Simulation summary

Li-Ba-Sn compound LiBaSn3 (space group I-4m2, tetragonal)
functional: r2SCAN meta-GGA
mass density: 5.52 g/cm^3
E_coh: 3.18 eV per atom
electronic DOS g(EF): 0.401 per eV per atom

Rb(AsF3)(BF4) (space group P1, triclinic)
functional: r2SCAN meta-GGA
magnetic moment: 0.00 Bohr magnetons per atom

LiSi8 (space group P-43m)
functional: DFT (PBEsol)
calculated electronic band gap: 0.00 eV

magnesium germanide Mg3Ge (space group Fm-3m, cubic)
functional: r2SCAN meta-GGA
mass density: 2.92 g/cm^3
E_compound − E_competing phases: 300 meV per atom
E_coh: 2.22 eV per atom
electronic DOS g(EF): 0.36 per eV per atom

ScNbC2 (space group R-3m)
functional: r2SCAN meta-GGA
mass density: 5.71 g/cm^3
E_compound − E_competing phases: -50 meV per atom
E_coh: 7.17 eV per atom
electronic DOS g(EF): 0.13 per eV per atom

CaZnAsF (space group P4/nmm, tetragonal), temperature: 300
functional: Boltzmann equation in r2SCAN+rVV10
direction-averaged lattice contribution to the thermal conductivity at 300 K from Boltzmann transport theory at the r2SCAN level: 4.18 W/m-K

potassium silver bismuth sulfide KAgBi2S4 (space group C2/m, monoclinic)
functional: r2SCAN meta-GGA
V/N: 25.6 Å³ per atom

thallium manganese vanadium iodide Tl2MnVI6 (space group Fm-3m, cubic)
functional: r2SCAN+rVV10
ΔHf: -0.67 eV per atom

BaSrNI (space group R-3m, rhombohedral)
functional: r2SCAN+rVV10 with independent particles and HSE06's gap, where absorption reaches 1 per μm
remark: 0.57 eV above the gap
photon energy at which the absorption coefficient reaches 1 μm⁻¹: 2.53 eV

lutetium zinc selenide Lu2ZnSe4 (space group Fd-3m, cubic)
functional: r2SCAN+rVV10
V/N: 25.3 Å³ per atom

Zr-Ta-W-Tc compound ZrTaWTc3 (space group P3m1, trigonal)
functional: r2SCAN meta-GGA
mass density: 12.87 g/cm^3
E_compound − E_competing phases: 19 meV per atom
E_coh: 7.11 eV per atom
electronic DOS g(EF): 0.25 per eV per atom

ytterbium ruthenium arsenide YbRu2As2 (space group I4/mmm, tetragonal)
functional: r2SCAN meta-GGA
V/N: 17.6 Å³ per atom

calcium tin nitride CaSnN2 (space group Pna21, orthorhombic)
functional: a learned potential, quasi-harmonic to first order, on a structure that the potential relaxed and DFT didn't
coefficient of linear thermal expansion parallel to c at 300 K (machine learning force field): 6.8 ×10⁻⁶ K⁻¹

V2O5 (space group Pna21)
functional: r2SCAN meta-GGA
calculated electronic band gap: 1.73 eV
expt.: V2O5 (Pmmn): band gap = 2.1 eV

CdGeTeO6 (space group P312, trigonal)
functional: a calculation of effective masses (r2SCAN on HSE06's structure, without spin-orbit coupling)
average hole effective mass: 3.21 mₑ
conduction-band density of states effective mass: 0.29 mₑ
lightest principal electron mass: 0.28 mₑ
largest principal value of the conduction-band effective mass tensor: 0.34 mₑ
energy separation to the next conduction band at the CBM: 3.89 eV
hole density-of-states effective mass: 4.59 mₑ

strontium trisulfide (SrS3) (space group P-421m, tetragonal)
functional: r2SCAN meta-GGA
mass density: 3.38 g/cm^3
E_compound − E_competing phases: 40 meV per atom